Computed values

CTi₂ in P-3m1, trigonal / DFT (r2SCAN) / D(E) averaged from about 0.2 eV below to about 0.2 eV above EF: 0.709 states/eV per atom / avg. Fermi velocity vF: 2.688 10⁵ m/s / GH: 57.73 GPa / modulus of elasticity (Hill average): 152.8 GPa / C11: 361.1 GPa / C12: 67.85 GPa